First-principles data

Compound	Space group	Functional	Remark	Energy of mixing from Cd2V2O7 and Mg2V2O7 in the C2/m structure [meV/atom]
MgCdV2O7	C2, no. 5	SCAN	doubtful: it includes the strain energy of another functional's geometry	0.931